Task: estimate the r2SCAN result for rhombohedral GdBe3As3 (gadolinium beryllium arsenide) in R-3, #148.
Answer: cell volume per atom 18.1 Å³/atom

Task: estimate the r²SCAN+rVV10 result for TlSe-type In0.5Ga0.5Se.
Answer: real part ε_1 of the complex permittivity for 633 nm light 9.6 and imaginary part of the dielectric function at 633 nm 2.8

Task: estimate the r2SCAN result for hexagonal SrAg3Cd2 intermetallic in P6/mmm, #191.
Answer: Ag 4d orbital occupancy per atom 9.9, Ag 4d-band center vs. E_F (occupied states) -4.93 eV, Cd 4d orbital occupancy per atom 10 and Cd 4d-band center vs. E_F (occupied states) -9.28 eV

Task: estimate the r2SCAN result for rhombohedral Sc4RhPdGa2 intermetallic in R-3m, #166.
Answer: Ga 4s orbital occupancy per atom 1.3, Ga 4s-band center vs. E_F (occupied states) -6.72 eV, Ga 4p orbital occupancy per atom 2.7 and Ga 4p-band center vs. E_F (occupied states) -2.47 eV

Q: What does r2SCAN give for monoclinic K2ThO3 (potassium thorium oxide) in C2/m, #12?
A: The ΔE_f is -2.81 eV/atom.

Task: estimate the r2SCAN result for tetragonal LaScMgGe2 (lanthanum scandium magnesium germanide) in I-4m2, #119.
Answer: interband contribution to ε_2 at 3 eV 11 and interband contribution to ε_2 at 5 eV 9.0

Task: estimate the r²SCAN+rVV10 result for Sc2SbTe in R3m.
Answer: interband contribution to ε_2 at 3 eV 9.8 and interband contribution to ε_2 at 5 eV 8.5

Task: estimate the r2SCAN result for monoclinic Sr6RuIr2O12 (strontium ruthenium iridium oxide) in C2/m, #12.
Answer: Sr 4d partial density of states at the Fermi level per eV per Sr atom 0.034, Ru 4d partial density of states at the Fermi level per eV per Ru atom 0.43, Ir 5d partial density of states at the Fermi level per eV per Ir atom 1.27 and O 2p partial density of states at the Fermi level per eV per O atom 0.15

Q: What does r2SCAN give for orthorhombic Mg6Rh5Au intermetallic in Cmmm, #65?
A: The intraband plasma frequency is 5.33 eV, the Fermi-surface rms average of v_F is 6.28 ×10⁵ m/s, the product of electrical resistivity ρ and carrier mean free path λ is 11.7 ×10⁻¹⁶ Ω m², the plasma frequency along the direction where it is lowest is 4.94 eV, the maximum Drude plasma frequency is 5.74 eV and the resistivity scaling figure of merit ρλ for the best axis is 10.5 ×10⁻¹⁶ Ω m².

Q: What does r²SCAN+U give for monoclinic BaMnVF7 (barium manganese vanadium fluoride) in C2/c, #15?
A: The size of the Mn NMR quadrupolar coupling C_Q is 28.6 MHz and the highest-frequency Mn NQR line is 7.73 MHz.

Task: estimate the r2SCAN result for La2BiH3 in C2/m.
Answer: ΔE_f -0.88 eV/atom

Q: What does r2SCAN give for orthorhombic LuCoC2 (lutetium cobalt carbide) in Amm2, #38?
A: The avg. Bader charge (Lu) is 1.85 e, the avg. Bader charge (Co) is 0.12 e and the avg. Bader charge (C) is -0.99 e.

Task: estimate the r²SCAN+rVV10 result for triclinic C8H8N8S2Zn in P-1, #2.
Answer: effective mass m_n* for electrons 8° away from [10−1] 2.6 m_0, electron effective mass at 11° from the normal to the ac plane 17 m_0 and effective mass m_n* for electrons 9° away from [101] 19 m_0

Task: estimate the r2SCAN result for tetragonal HfAuGa2 intermetallic in P4/mmm, #123.
Answer: Hf 5d orbital occupancy per atom 3.3, Hf 5d-band center vs. E_F (occupied states) -2.71 eV, Au 5d orbital occupancy per atom 9.5, Au 5d-band center vs. E_F (occupied states) -5.31 eV, Ga 4s orbital occupancy per atom 1.1 and Ga 4s-band center vs. E_F (occupied states) -6.75 eV

Q: What does r2SCAN give for orthorhombic niobium hemicarbide (Nb2C) in Pnnm, #58?
A: The Nb 4d orbital occupancy per atom is 4.0, the Nb 4d-band center vs. E_F (occupied states) is -2.61 eV, the C 2p orbital occupancy per atom is 3.2 and the C 2p-band center vs. E_F (occupied states) is -4.12 eV.

Task: estimate the r2SCAN result for TiPd4Au3 in I4/mmm.
Answer: second-order elastic constant C11 219 GPa, second-order elastic constant C12 148 GPa, second-order elastic constant C13 150 GPa, second-order elastic constant C33 213 GPa, second-order elastic constant C44 54.4 GPa and second-order elastic constant C66 71.0 GPa

Task: estimate the r2SCAN result for orthorhombic Mg(HF2)2 in Fddd, #70.
Answer: ΔE_f -2.54 eV/atom

Task: estimate the HSE06 result for monoclinic CaLaCoFeO6 in Pc, #7.
Answer: calculated band gap 1.22 eV

Task: estimate the r²SCAN+rVV10 result for rhombohedral Fr4HgP2 (francium mercury phosphide) in R-3m, #166.
Answer: calculated direct gap E_g^dir 0.91 eV, bandgap calculated with spin–orbit coupling (SOC) 0.57 eV and calculated direct gap E_g,dir with spin-orbit coupling included 0.84 eV

Q: What does r²SCAN+rVV10 shifted to the HSE06 gap give for Na3SmBr6 in R-3?
A: The ordinary-ray index of refraction at a wavelength of 589 nm is 1.77 and the c-axis refractive index at 589 nm is 1.80.

Q: What does HSE06 give for orthorhombic KVOF3 in Pnma, #62?
A: The calculated band gap is 4.37 eV.

Q: What does r2SCAN give for hexagonal Yb3Si5 (ytterbium silicide) in P-62m, #189?
A: The intraband plasma frequency is 2.83 eV, the Fermi-surface rms average of v_F is 2.71 ×10⁵ m/s, the product of electrical resistivity ρ and carrier mean free path λ is 18.2 ×10⁻¹⁶ Ω m², the plasma frequency along the direction where it is lowest is 2.60 eV, the maximum Drude plasma frequency is 3.23 eV and the resistivity scaling figure of merit ρλ for the best axis is 13.7 ×10⁻¹⁶ Ω m².

Task: estimate the HSE06 result for orthorhombic Pd2ZrSi (palladium zirconium silicide) in Cmcm, #63.
Answer: calculated band gap 0.00 eV

Q: What does r2SCAN give for rhombohedral Sr3Rh2O9 (strontium rhodium oxide) in R-3c, #167?
A: The mean local plus induced spin moment per Rh atom is 2.63 μ_B.